{"formula": "La3AuGa2", "sg": "P4/mmm", "case": "-1.5% biaxial strain in the (001) plane", "xc": "DFT-PBEsol", "atomic volume [Å^3/atom]": 25}
{"formula": "AlRuAs (aluminum ruthenium arsenide)", "sg": "P4/nmm", "xc": "HSEsol", "atomic volume [Å^3/atom]": 15}